Simulation summary

[LAK on r2SCAN geometries] amorphous mixed oxide of indium, gallium and zinc in the atomic proportions 10:1:1, O atom (bonded to 3 In and 1 Ga; 2.77 Å from the defect) at an O vacancy (charge 0; the missing O was bonded to 4 In; nearest metals In at 1.7 Å, In at 2.3 Å, In at 2.6 Å, In at 2.7 Å and Ga at 3.4 Å) (remark: such values missed their lab check; a learned potential made the glass; it may ionize in a larger cell): ¹⁷O NMR quadrupolar coupling parameter C_Q = 2.28 MHz